First-principles data

According to hybrid DFT (HSE06), hexagonal gallium mononitride has a net magnetic moment of 0.00 μB per atom. At the r2SCAN+rVV10 level, Ge2Te3 (space group R-3) shows a volume of 33.9 Å³ per atom. According to vdW-DF-cx, trigonal Ca18Ga17BSe18S27 (space group P3m1, #156) has a density of 3.63 g/cm³ and an energy above competing phases of 48 meV/atom. At the r2SCAN, against HSE06's band edges level, a boron dopant on a carbon site (BC) in β-carborundum shows a defect's acceptor level, above the valence-band top of 0.79 eV and a defect's deepest level, from the nearer band edge of 0.79 eV. According to DFT (r2SCAN), Ca2Cu2HfS5 (space group C2/m) has a hole mass in the heaviest direction of 3.00 mₑ, a holes' distance to the next band at their edge of 0.18 eV, a holes' least distance to the next band, among the states near their edge of 0.10 eV and a distance from the holes' edge to the other spin's of 0.00 eV. According to DFT (r2SCAN), the (010) facet of triclinic Ba2Ru7O18 (space group P-1, #2) has an adsorption energy of H on an anion of -1.36 eV. At the r2SCAN+rVV10 level, tetragonal CaZrBi (space group I4/mmm, #139) shows a bulk modulus of 54 GPa. According to r2SCAN+U, cubic ZnMnFe4O8 (space group F-43m, #216) has a bulk modulus of 178 GPa.